Simulation summary

manganese selenate in Cmcm by r2SCAN+U -> largest site-resolved magnetic moment 4.21 μ_B, net magnetization 0.00 T, magnetic energy difference ΔE = E$_{other}$ − E$_{FM}$ (lowest-energy other order) -11 meV per magnetic atom [measured: ordered moment 4.76 μB (α, NiSO4 type, for Mn, 5 K, neutron diffraction)]
Ti$_{3}$CN$_{2}$ in Immm by r²SCAN -> density 5.25 g cm⁻³, energy relative to competing phases -1 meV atom⁻¹, atomization energy per atom 6.86 eV per atom, D(E$_{F}$) 0.36 per eV per atom